Within transition-state theory on ωB97M-V//r²SCAN+rVV10, tetrakis(dimethylamido)hafnium adsorbed on a full inhibitor layer of 1-octanethiol (bound by OctSH + OH* → C8H17S* + H2O; 4.2 per nm²), less one molecule per cell, on OH-terminated amorphous HfO2 (6.7 OH nm⁻²) (at a gas pressure of 10 Pa, in a 1.19 nm² simulation cell) (remark: not checked against measurements; one patch of a glass that a learned potential made; with estimated vibrations) is found to have a log10 θeq of the intact molecule at 250 °C, neglecting reactions of -8.3. Within transition-state theory on rev-vdW-DF2//r²SCAN+rVV10, tetrakis(dimethylamido)hafnium adsorbed on a full inhibitor layer of (dimethylamino)dimethyl(octyl)silane (bound by SiMe2(nOct)(NMe2) + H* → SiC10H23* + C2H7N; 2.8 per nm²), less one molecule per cell, on amorphous SiO2 with 4.1 OH per nm² (1.45 nm² cell, gas at 10 Pa) (remark: not checked against measurements; a better pose may have been missed; one patch of a glass that a learned potential made; the reference layer relaxed to a lower form; the slab has a lower form; with estimated vibrations) is found to have a log10 θeq of the intact molecule at 250 °C, neglecting reactions of -8.8. Within transition-state theory on optB88-vdW//r²SCAN+rVV10, HfCl4 adsorbed on a full inhibitor layer of (tert-butyl)(dimethylamino)dimethylsilane (bound by SiMe2(tBu)(NMe2) → SiC8H20N* + ½ H2; 2.0 per nm²) on bare W(110) slab (at a gas pressure of 10 Pa, in a 1.48 nm² simulation cell) (remark: not checked against measurements; it binds more strongly between the inhibitors; rates may be too high at low temperature; with estimated vibrations) is found to have a log10 θeq of the intact molecule at 250 °C, neglecting reactions of -7.2. Within transition-state theory on rev-vdW-DF2//r²SCAN+rVV10, bis(cyclopentadienyl)dimethylhafnium adsorbed on a full inhibitor layer of acetic acid (bound by AcOH → C2H3O2* + ½ H2; 7.6 per nm²) on bare Ru(0001) slab (at a gas pressure of 10 Pa, in a 1.57 nm² simulation cell) (remark: not checked against measurements; with estimated vibrations) is found to have a log10 θeq of the intact molecule at 250 °C, neglecting reactions of -10.9. Within transition-state theory on rev-vdW-DF2//r²SCAN+rVV10, Mo(CO)6 adsorbed on a full inhibitor layer of butanethiol (bound by BuSH → C4H9S* + ½ H2; 5.6 per nm²) on clean (100) surface of TiN (at a gas pressure of 10 Pa, in a 1.78 nm² simulation cell) (remark: not checked against measurements; its electronic state is in doubt; the reference layer relaxed to a lower form; with estimated vibrations) is found to have a log10 θeq of the intact molecule at 250 °C, neglecting reactions of -11.0. Within transition-state theory on rev-vdW-DF2//r²SCAN+rVV10, tricarbonyl(trimethylenemethane)ruthenium adsorbed on a full inhibitor layer of acetylacetone (enol) (bound by Hacac → C5H7O2* + ½ H2; 2.7 per nm²), less one molecule per cell, on bare Cu(111) slab (at a gas pressure of 10 Pa, in a 1.48 nm² simulation cell) (remark: not checked against measurements; the inhibitors move aside, over an unknown barrier; with estimated vibrations) is found to have a log10 θeq of the intact molecule at 250 °C, neglecting reactions of -9.3.